Simulation summary

crystal	case	method	remark	result
Au(N₂)⁻ formation by electron attachment to gas-phase AuCl(N₂) with loss of a neutral chlorine atom	-	ωB97M-V//ωB97X-D3(BJ)	not checked against measurements; unsure, as CCSD(T) disagrees	thermodynamic threshold (T = 0 K) 2.14 eV
(110) facet of CoSi₂, Co/Si-terminated, with adsorbed Co atoms	1.21 nm² cell	rev-vdW-DF2	lies above a mixture of thinner and denser layers in rev-vdW-DF2; may be far too high, as forms that rebuild the surface were set aside	work function at a coverage of 17.3 per nm² 4.92 eV; Bader net charge per adsorbed species (mean) at 17.3/nm² -0.17 e
bare Al(100)	recoil ejection of Al from the surface, kick along the outward normal to the Al atom, which has 8 Al-Al bonds to the surface and is outermost, 1.27 nm² cell at 0 K, one trajectory after a recoil of 4.473 eV	r2SCAN molecular dynamics	-	restoring force on Al at 83.69 fs 0.86 eV/Å; restoring force on Al at 105.64 fs 0.59 eV/Å
the reaction Sc(CH3CH(CH2)CH3)Cl2* → ScCl2* + CH3CH(CH2)CH3* on Al/Sc-terminated Al3Sc(111)	-	rev-vdW-DF2	this method puts whole depositions too far uphill	surface reaction energy ΔE, each adsorbate in its own cell 0.12 eV
(In, F) co-doped anatase TiO₂ (1 In_Ti + 1 F_O in 8 f.u.)	lowest arrangement found, stress-free	LDA	the same calculation in r2SCAN+rVV10 missed its lab check; these methods wrongly put other TiO2 phases below rutile	ΔE_tot w.r.t. the rutile-type phase 7.8 meV per formula unit
(307) symmetric tilt grain boundary with tilt axis [010] in C11b WSi₂	-	PBEsol	not checked against measurements	excess energy of the grain boundary per unit area 1.736 J/m²
borophosphosilicate glass with a 3:2:14 molar ratio of boron to phosphorus to silicon (model composition Si₂₈B₆P₄O₇₅)	reaction Si-O + H2 → Si-H + H-O of one molecule with one Si-O bond, at one 1.62 Å bond picked for a low product, with the attacked Si bonded to 4 O, and the leaving O to 1 B and 1 Si at an angle of 121° to the bond	transition-state theory on r2SCAN+rVV10	not checked against measurements; the glass is a bond-switching model; other bonds change too; may be several orders of magnitude too high; includes a lasting rearrangement of the glass; no tunnelling or back reaction	decadic logarithm of the rate in s⁻¹, normalised per bond, with the dissolved molecules in equilibrium with 1 bar of gas at 25 °C -32.9
single-layer SnTe with the SnS-type structure	at +4% biaxial strain, in a form with no polar shift, on the polar form's lattice	HSE06 on r2SCAN+rVV10 geometries	not checked against measurements	relative energy (polar phase set to zero) 91.39 meV per 4-atom cell